At the DFT (r2SCAN) level, β-tellurium trioxide (+3% [0001] uniaxial strain, lateral dimensions fixed) shows an average nearest-neighbor distance ⟨d_NN⟩ of 1.930 Å, a shortest Te–neighbor distance in the first coordination shell of 1.930 Å and a longest Te–X distance (X = first-shell neighbor) of 1.930 Å.

At the r2SCAN+rVV10 level, Ti₂VHfS₈ in P3m1 (lattice parameters set to HfZrTi₂S₈ values) shows an average nearest-neighbor distance ⟨d_NN⟩ of 2.465 Å and an avg. NN distance at the V site (6 neighbors) of 2.429 Å.

At the r2SCAN+rVV10 level, Sn₃TeSe₅ in R3 (+1.5% equibiaxial strain in (0001), other strain components zero) shows an average nearest-neighbor distance ⟨d_NN⟩ of 2.749 Å, a shortest Sn–neighbor distance in the first coordination shell of 2.727 Å and a longest Sn–X distance (X = first-shell neighbor) of 2.920 Å.

According to DFT (r2SCAN), VTiGe in P4/nmm (applied [001]–[110] shear of +3.6%) has an average nearest-neighbor distance ⟨d_NN⟩ of 2.556 Å, a shortest V–neighbor distance in the first coordination shell of 2.510 Å and a longest V–X distance (X = first-shell neighbor) of 2.596 Å.

According to DFT (r2SCAN), CdScCsBr₆ in P312 (lattice parameters set to CsScCdCl₆ values) has an average nearest-neighbor distance ⟨d_NN⟩ of 2.711 Å and an avg. NN distance at the Br site (2 neighbors) of 2.666 Å.

According to DFT-PBEsol, BaLaKF₆ in P6̄ (lattice parameters set to KLaPbF₆ values) has an average nearest-neighbor distance ⟨d_NN⟩ of 2.460 Å and an avg. NN distance at the Ba site (9 neighbors) of 2.647 Å.

According to DFT (r2SCAN), Nb₂O₅ (niobium pentoxide) in C2/m (+3% [001] uniaxial strain, lateral dimensions fixed) has an average nearest-neighbor distance ⟨d_NN⟩ of 1.856 Å, a shortest Nb–neighbor distance in the first coordination shell of 1.815 Å and a longest Nb–X distance (X = first-shell neighbor) of 2.141 Å.

At the DFT (r2SCAN) level, Y2Al in I4/mcm (on the lattice of Y2Ga) shows an average nearest-neighbor distance ⟨d_NN⟩ of 3.094 Å and an avg. NN distance at the Al site (10 neighbors) of 3.115 Å.

At the DFT (r2SCAN) level, Mg2Cu2Al in Immm (on the lattice of Mg2Pd2Al) shows an average nearest-neighbor distance ⟨d_NN⟩ of 2.615 Å and an avg. NN distance at the Cu site (10 neighbors) of 2.744 Å.

According to DFT (r2SCAN), Ga3BP4 in R3m (+2% uniaxial strain along [0001], other dimensions held) has an average nearest-neighbor distance ⟨d_NN⟩ of 2.223 Å, a shortest Ga–neighbor distance in the first coordination shell of 2.317 Å and a longest Ga–X distance (X = first-shell neighbor) of 2.389 Å.

At the DFT (r2SCAN) level, Al₃Ir₃TiHf₂Mg₃ in Imm2 (+1.5% equibiaxial strain in (001), other strain components zero) shows an average nearest-neighbor distance ⟨d_NN⟩ of 2.723 Å, a shortest Al–neighbor distance in the first coordination shell of 2.737 Å and a longest Al–X distance (X = first-shell neighbor) of 3.246 Å.

At the r2SCAN+rVV10 level, GeBi₂SeTe₃ in R3m (+3.6% equibiaxial strain in (112̄0), other strain components zero) shows an average nearest-neighbor distance ⟨d_NN⟩ of 2.973 Å, a shortest Ge–neighbor distance in the first coordination shell of 2.841 Å and a longest Ge–X distance (X = first-shell neighbor) of 3.360 Å.

According to DFT (r2SCAN), MgHg2SeTe2 in P3m1 (on the lattice of CdHg2SeTe2) has an average nearest-neighbor distance ⟨d_NN⟩ of 2.753 Å and an avg. NN distance at the Mg site (4 neighbors) of 2.798 Å.

At the DFT (r2SCAN) level, PdTa₂Si₂ in Immm (lattice parameters set to Zr₂PdSi₂ values) shows an average nearest-neighbor distance ⟨d_NN⟩ of 2.550 Å and an avg. NN distance at the Ta site (15 neighbors) of 3.097 Å.

At the DFT (r2SCAN) level, Ba4ZnCuO6 in C2/m (remark: doubtful: two programs disagree under PBEsol) shows an average nearest-neighbor distance ⟨d_NN⟩ of 2.187 Å.

At the DFT (r2SCAN) level, GaBP₂ in P4̄m2 (+1% [001] uniaxial strain, lateral dimensions fixed) shows an average nearest-neighbor distance ⟨d_NN⟩ of 2.120 Å, a shortest Ga–neighbor distance in the first coordination shell of 2.302 Å and a longest Ga–X distance (X = first-shell neighbor) of 2.302 Å.

At the DFT-PBEsol level, BiNiLa in P6₃/mmc (lattice parameters set to LaNiSb values) shows an average nearest-neighbor distance ⟨d_NN⟩ of 2.770 Å and an avg. NN distance at the Bi site (3 neighbors) of 2.520 Å.

At the DFT (r2SCAN) level, CdPd₆Hf in P4/mmm (lattice parameters set to HfPd₆In values) shows an average nearest-neighbor distance ⟨d_NN⟩ of 2.796 Å and an avg. NN distance at the Cd site (12 neighbors) of 2.846 Å.

At the hybrid DFT (HSE06) level, SrCO₃ (strontium carbonate) in R3m (-2.25% equibiaxial strain in (112̄0), other strain components zero) shows an average nearest-neighbor distance ⟨d_NN⟩ of 1.528 Å, a shortest Sr–neighbor distance in the first coordination shell of 2.516 Å and a longest Sr–X distance (X = first-shell neighbor) of 2.720 Å.

According to DFT (r2SCAN), AgCuTlInS4 in I-4 (on the lattice of AgCuTlInSe4) has an average nearest-neighbor distance ⟨d_NN⟩ of 2.501 Å and an avg. NN distance at the S site (4 neighbors) of 2.598 Å.

According to DFT (r2SCAN), Ge₅SSe₃Te in R3m (+1% equibiaxial strain in (0001), other strain components zero) has an average nearest-neighbor distance ⟨d_NN⟩ of 2.655 Å, a shortest Te–neighbor distance in the first coordination shell of 2.769 Å and a longest Te–X distance (X = first-shell neighbor) of 3.289 Å.

At the DFT (r2SCAN) level, PtRh3 in Cmmm (on the lattice of PtPd3) shows an average nearest-neighbor distance ⟨d_NN⟩ of 2.767 Å and an avg. NN distance at the Rh site (12 neighbors) of 2.770 Å.

At the r2SCAN+rVV10 level, Sn₄SSeTe₂ in Pm (lattice parameters set to Ge₄SSeTe₂ values) shows an average nearest-neighbor distance ⟨d_NN⟩ of 2.713 Å and a mean first-shell distance ⟨R⟩ for the Sn site of 2.765 Å.

At the DFT (r2SCAN) level, VNi5 in F-43m (on the lattice of ZrNi5) shows an average nearest-neighbor distance ⟨d_NN⟩ of 2.483 Å and an avg. NN distance at the V site (16 neighbors) of 2.787 Å.